Computed values

We ran r2SCAN on the (111) surface of Rb2ZrBr6 (Fm-3m) (6.1 Å film) and found that its ionization potential is 6.74 eV. When the (100) surface of Rb5ClI4 (Immm) (10.0 Å film) is calculated with PBEsol, the ionization potential is 5.37 eV.